We ran HSE06 at r2SCAN's lattice on Si on Hf's site next to a vacancy of Hf in HfZrO4 (Pc) (polar orthorhombic phase, Hf and Zr in alternate (001) planes, charge -4, C1 symmetry) and found that its defect bond length d_Si-O (shortest) is 1.582 angstrom. We ran r2SCAN on HSE06 geometries on Pd on Ti's site in rutile TiO2 (P42/mnm) (charge -2, spin 1, about D2h symmetry, nucleus: Ti with 6 O at 1.86 to 2.03 Å, 3.53 Å from the atom with the most spin, mean of 4 alike) (remark: hardly checked against measurements for such a metal; the orbital term is left out, and may be large; in a test radical the isotropic part was over 25% off the all-electron value) and found that its dipolar hyperfine constant T for ⁴⁷Ti (A∥ = a_iso + 2T) is 0.32 MHz. When C on O's site next to In on Hf's site in monoclinic HfO2 (P21/c) (in its lowest form at each charge) is calculated with r2SCAN (remark: the supercell may bias an open shell's anisotropy; not checked against measurements), the lowest eigenvalue of the elastic dipole tensor in charge state 0 (positive for lattice expansion) is 3.1 eV, the P_2 (q = 0), elastic dipole tensor eigenvalue with P_1 ≤ P_2 ≤ P_3 (positive for expansion) is 8.6 eV and the largest eigenvalue of the defect force-dipole tensor at charge 0 (positive when the defect expands the lattice) is 18.8 eV. We ran ωB97X-D3(BJ) on an intermediate of the gas-phase ligand exchange W((CH3)3CN)2(N(CH3)2)2 + BH3 → WH((CH3)3CN)2(N(CH3)2) + BH2N(CH3)2 (singlet, with both the old and the new bonds) and found that its entropy with respect to the infinitely separated reactants (298 K, 1 bar) is -171.4 J/(mol K), its length of the additional W-B bond between the two reactants is 2.56 angstrom, its W-B MBO (additional reactant–reactant bond) is 0.23 and its Hirshfeld partial charge summed over the first reactant's atoms is 0.25 e. We ran LAK on r2SCAN geometries on an O atom (bonded to 2 In and 1 Zn at 1.93 to 2.10 Å) in amorphous oxide with a metal composition of In:Ga:Zn = 4:1:1 (melt-quench model no. 7, without defects) (remark: such values missed their lab check; a learned potential made the glass) and found that its ¹⁷O QCC (C_Q) is 4.38 MHz. When β-Ga2O3 (C2/m) with 8.33% V occupancy of the Ga sublattice (N_V = 3.2×10²¹ cm⁻³) (neutral dopant in a periodic supercell, site coordinated by 6 O, undoped r2SCAN lattice parameters, without SOC) is calculated with LAK on r2SCAN geometries (remark: not checked against measurements), the calculated mean energy of the majority-spin V d level in the gap relative to the VBM is 2.12 eV, the calculated lower edge of the majority-spin in-gap V d band relative to the VBM is 1.92 eV, the calculated upper edge of the majority-spin V d in-gap level relative to the VBM is 2.32 eV, the occupancy of the majority-spin in-gap V d level is 100 % and the share on V of the majority-spin V d level in the gap is 86 %. We ran HSE06 on La on Hf's site in a stack of amorphous HfO2 and amorphous SiO2 between TiN(001) electrodes with 1.7 more O per nm² (5.9 Å from the electrode's outer plane at interface 1 (with the amorphous HfO2), in the amorphous HfO2, at a site bonded to 7 O, 8.6×10¹³ per cm²) (remark: one site in one model; includes another atom's leaving its site; includes a wider rearrangement of the stack; a hybrid's energy for a metal is a doubtful reference; not checked against measurements) and found that its energy to form the defect with electrons exchanged at the electrode Fermi level and atoms with dhcp lanthanum and hcp hafnium is -1.15 eV. When an H atom (neighbours In at 1.75 Å (which has 3 O), In at 2.23 Å (6 O); nearest O at 2.38 and 2.46 Å) at interstitial H (charge -1; as H on metal; nearest metals In at 1.7 Å, In at 2.2 Å, In at 2.6 Å, In at 2.8 Å and In at 2.9 Å) in amorphous In2O3 is calculated with r2SCAN (remark: such values missed their lab check, which had only other elements; a learned potential made the glass; usually not the lowest form at this charge), the ²H quadrupolar coupling constant (C_Q) is 0.063 MHz and the quadrupolar asymmetry parameter η_Q is 0.11. When the reaction Cu(hfac)2(g) + 2 Al(CH3CH(CH2)CH3)3(g) → CuAl2(s) + 4/7 Hhfac(g) + 6/7 CF2CCHCCF(g) + 6 CH3C(CH2)CH3(g) + 20/7 CO(g) + 6 HF(g) (Hhfac: hexafluoroacetylacetone (enol), hfac: hexafluoroacetylacetonate) is calculated with ωB97M(2) with measured sublimation enthalpies and rev-vdW-DF2's formation energy of the solid (remark: the same calculation in ωB97M-V missed its lab check), the ΔH_r at 298 K is 6.20 eV. When rock salt GaN with Mg on 16.7% of the cation sites and Ta on 8.33% of the cation sites (stress-free, one quasi-random Ga36Mg8Ta4N48 cell) is calculated with PBEsol (remark: the same calculation in r2SCAN+rVV10 missed its lab check), the energy relative to the wurtzite phase is 510.6 meV per formula unit. We ran r2SCAN on Mn diffusing interstitially in theta-Al2O3 (path: the lowest for long-range travel along one line, charge +2) (remark: not checked against measurements) and found that its migration energy barrier is 0.88 eV and its pressure derivative of the migration barrier, dE_m/dP is 1.0 Å3. We ran RPBE on ruthenium grain-boundary diffusion along the CSL Σ5 (210)[001] symmetric tilt boundary in face-centred cubic rhodium (remark: the same calculation in r2SCAN missed its lab check; not relaxed in its magnetic state) and found that its diffusion barrier of the Ru_RhV_Rh pair along [001] is 1.21 eV. We ran ωB97M-V//ωB97X-D3(BJ) on the gas-phase oxidative addition RhH(CO)3 + CH3CH2I → RhH(C2H5)I(CO)3 (remark: this method missed its lab check on activation energies; backside and radical paths weren't searched) and found that its H(TS) − H(separated reactants) at 298 K on the singlet (S = 0) surface is 117.9 kJ mol⁻¹. We ran r2SCAN+rVV10 + transition-state theory with a kT/h prefactor on near-interface trivalent silicon (two Si back bonds, one O back bond), HfO2 on Si(001) (0.6 Å into the Si from interface 2, the lower (001) face of Si against HfO2, total charge 0, reaction: among the atoms of Si-F + H2O, a step that breaks Si-F, Hf-O, O-Hf, Hf-O and O-H and forms Si-O, O-Hf, O-H, Hf-F and Hf-O) (remark: one path at one site in one model; a more direct path may be much lower; an end point may not be fully relaxed; not checked against measurements) and found that its log10 k_f (k_f in s⁻¹, ZPE-corrected) at 125 °C is -9.9 and its log10 k_f (k_f in s⁻¹, ZPE-corrected) at 400 °C is -0.4. When the Si–O bond-breaking reaction of HF with the gallium silicate cluster Si(OH)3-OGa(OH)2(H2O) in water (plus 3 explicit H2O, etchant conc. 1 M, proceeding associatively) is calculated with r2SCAN-D4/SMD//B3LYP-D4 (remark: this method missed its lab check; includes the metal's uptake of water; the metal may hold too few waters; forms with a further bridge, which can be much lower, were left out), the relative Gibbs energy of the post-reaction complex (25 °C, separated reactants as zero) is -23.5 kJ mol⁻¹. We ran r2SCAN ΔSCF on a Ga atom (with a share of the trapped electrons; neighbours O at 1.82, 1.88 and 1.94 Å; nearest metal Zn at 2.45 Å; 1.28 Å from the defect) at an O vacancy (charge 0; the missing O was bonded to 1 In, 1 Ga and 2 Zn; nearest metals Ga at 1.3 Å, Zn at 1.8 Å, Zn at 1.9 Å, In at 2.4 Å and In at 3.3 Å) in amorphous oxide with a metal composition of In:Ga:Zn = 2:3:1 (remark: not checked against measurements; a learned potential made the glass) and found that its Ga 2p core-level binding energy shift relative to the Ga average in the defect-free film is -0.26 eV. We ran HSE06 (partly with r2SCAN force constants) + T-matrix and Boltzmann transport on Pb on Ga's site in wurtzite GaN (P63mc) (charge -1, no free-carrier scattering, averaged over directions) (remark: the same calculation in r2SCAN missed its lab check on dopants that give free carriers; the defect's scattering is probably a little low) and found that its n_defect for a 10% reduction in κ_L at 300 K is 1.5e+18 cm^-3 and its n_defect for a 50% reduction in κ_L at 300 K is 3.5e+19 cm^-3. We ran RPBE//rev-vdW-DF2 on the reaction SiI3* → SiI2* + I* on Si-terminated hexagonal MoSi2(10-11) (remark: not checked against measurements; the surface itself rearranges; an adsorbate has partly split) and found that its reaction energy at infinite separation of the adsorbed species is -0.80 eV. When N on O's site near the interface of amorphous Al2O3 on β-Ga2O3(-201) (1.1 Å inside β-phase Ga2O3 from interface #1) is calculated with r2SCAN (remark: one site in one model; shallow levels aren't counted), the preferred charge state for Fermi level at VBM (β-Ga2O3) is 1 e and the ground-state charge q at the n-type limit (E_F = CBM) of β-Ga2O3 is -1 e. When a Be–H defect pair (Be_{Al}–H_{i}) in B3 AlAs (charge 0, C3v symmetry, local vibrational mode: the highest of 5, mainly a stretch of As-H) is calculated with r2SCAN, the H→D isotope shift of the defect's harmonic vibrational frequency is -610.1 cm^-1 and the harmonic isotopic frequency ratio ω_H/ω_D (D substituted for the H atom of the defect) is 1.406. When a Hf atom (bonded to 4 O at 1.91 to 2.59 Å and 1 N at 2.03 Å; 1.9 Å from the defect's centre; 3.4 Å into the amorphous HfO2 from the electrode's outer plane) at an O vacancy (2.2 Å into the amorphous HfO2 from the electrode's outer plane) in a stack of non-crystalline HfO2 confined between the (001) faces of two TiN electrodes is calculated with r2SCAN ΔSCF (remark: atoms' shifts narrowly missed their lab check; one small model of the interface; the stack has a lower, rebuilt form; includes a wider rearrangement of the stack; atoms move off their sites; a final state screened by an electron from the metal, up to 1 eV under the poorly screened one; the oxide's binding energies are probably too high), the E_B^F(Hf 4f, solid) − E_B^V(Hf 4f, HfF4 gas) is -8.53 eV. When nitrogen vacancy near the Si2N2O/Si(001) interface (layer: amorphous Si2N2O, distance from interface 1: 0.4 Å, bonded atoms: 3 Si) is calculated with HSE06 (remark: one site in one model; shallow levels aren't counted), the equilibrium charge state for any Fermi level position in the Si gap is 1 e. When the deprotonation of [Pt(SO4)(H2O)3] to [Pt(SO4)(OH)(H2O)2]⁻ and H⁺ in aqueous solution (ligand, in any protonation state: sulfate) is calculated with r2SCAN-D4/SMD//B3LYP-D4 with 12 explicit outer waters (remark: the same calculation in ωB97M-V/SMD missed its lab check; the method's mean absolute error on like measurements is 2.6 log units), the acid ionization constant (pK_a) at 25 °C is 3.2. When interstitial H in zinc blende BN (net spin moment: 0 μB for charge +1, 1 μB for charge 0) is calculated with HSE06 (remark: such values missed their lab check), the lattice relaxation energy in charge state +1, starting from the relaxed structure of charge state 0 is 0.76 eV, the dimensionless Huang–Rhys coupling constant S for the defect relaxing in charge state +1 from its charge 0 geometry is 7.6, the ħω_eff, charge state q = +1, along the +1/0 configuration coordinate is 92 meV, the lattice relaxation energy in charge state 0, starting from the relaxed structure of charge state +1 is 0.98 eV, the dimensionless Huang–Rhys coupling constant S for the defect relaxing in charge state 0 from its charge +1 geometry is 8.4 and the ħω_eff, charge state q = 0, along the +1/0 configuration coordinate is 111 meV.